| compound | system | theory | remark | result |
|---|---|---|---|---|
| bare β-Mo2N(001) | reaction Hf(NMe2)4 → Hf(NMe2)3* + NMe2* (Hf(NMe2)4 = tetrakis(dimethylamido)hafnium), cell footprint 1.44 nm² | r2SCAN+rVV10 | this method missed its lab check on barriers; its electronic state is in doubt; r2SCAN+rVV10's magnetism here may be an artefact; the saddle may be that of another motion; the slab has a lower form | activation barrier (from the adsorbed state) 0.71 eV; transition-state energy (relative to the separated reactants) -3.41 eV |
| model ruthenium native oxide, disordered RuO2 on Ru(0001), OH density 3.8 per nm² | reaction O-H* + HfCp2Cl2 → O-Hf(C5H5)2Cl* + HCl (HfCp2Cl2 = dichlorobis(cyclopentadienyl)hafnium), cell footprint 1.57 nm² | RPBE//r2SCAN+rVV10 | r2SCAN+rVV10 missed its lab check on barriers; a lower path may exist; includes a rearrangement of the surface; its electronic state is in doubt; one patch of a glass that a learned potential made | activation barrier (from the adsorbed state) 0.73 eV |
| bare TiN(100) | reaction SiMe2(C2H4CF3)(NMe2) → SiMe2(C2H4CF3)* + NMe2* (SiMe2(C2H4CF3)(NMe2) = (dimethylamino)dimethyl(3,3,3-trifluoropropyl)silane), 1.16 nm² cell | RPBE//r2SCAN+rVV10 | r2SCAN+rVV10 missed its lab check on barriers | activation barrier (from the adsorbed state) 1.60 eV; transition-state energy (relative to the separated reactants) 2.49 eV |
| bare CoSi2(111) slab with a Si-Co-Si top trilayer | reaction MoCl5 → MoCl4* + Cl* at a full inhibitor layer of butanethiol (bound by BuSH → C4H9S* + H*; 3.6 per nm²), cell footprint 1.10 nm² | r2SCAN+rVV10 | not checked against measurements; from a constrained structure, not a true saddle; the adsorbed precursor is ionized, so this holds only at about one per cell | activation barrier (from the adsorbed state) 0.29 eV |
| a-Si3N4 (F: 4.3 nm⁻², NH: 4.3 nm⁻²) | reaction Mo(PhEt)2 → Mo(PhEt)* + PhEt (Mo(PhEt)2 = bis(ethylbenzene)molybdenum), cell footprint 1.16 nm² | optB88-vdW//r2SCAN+rVV10 | r2SCAN+rVV10 missed its lab check on barriers; a lower path may exist; crowded by its periodic images; from a constrained structure, not a true saddle; its edge-sharing tetrahedra may be unusually reactive; one patch of a glass that a learned potential made; the slab has a lower form | activation barrier (from the adsorbed state) 1.99 eV |
| methylated amorphous SiO2 (a model of SiOCH), with 2.8 Si-CH3 and 1.4 OH per nm², carrying the product of O-H* + Ru(acac)2(CO)2 → O-Ru(acac)(CO)2* + Hacac | reaction Ru(acac)(CO)2* + H2 → RuH(CO)2* + Hacac, cell footprint 1.45 nm² | ωB97M-V//r2SCAN+rVV10 | not checked against measurements; one patch of a glass that a learned potential made; the slab may have a lower form | activation barrier (from the adsorbed state) 0.96 eV; transition-state energy (relative to the separated reactants) 0.43 eV; reaction energy (from the separated reactants to the adsorbed products) -0.78 eV; reaction energy (from the separated reactants to the separated products) 0.79 eV; reaction energy (from the separated reactants to the separated products, with the surface annealed) 0.66 eV; desorption energy of the gaseous product 1.57 eV |
| H-terminated Si(110) (one H per top-layer Si atom) | reaction Si-H* + Hf(NEtMe)4 → Si-NEtMe* + HfH(NEtMe)3 (Hf(NEtMe)4 = tetrakis(ethylmethylamido)hafnium), cell footprint 1.25 nm² | optB88-vdW//r2SCAN+rVV10 | r2SCAN+rVV10 missed its lab check on barriers; crowded by its periodic images; from a constrained structure, not a true saddle | activation barrier (from the adsorbed state) 1.51 eV |
| NiAl (110), bare | reaction HfCp(NMe2)3 → C11H22HfN3* + H* (by C-H scission; HfCp(NMe2)3 = (cyclopentadienyl)tris(dimethylamido)hafnium), cell footprint 0.92 nm² | optB88-vdW//r2SCAN+rVV10 | r2SCAN+rVV10 missed its lab check on barriers; crowded by its periodic images | activation barrier (from the adsorbed state) 1.39 eV |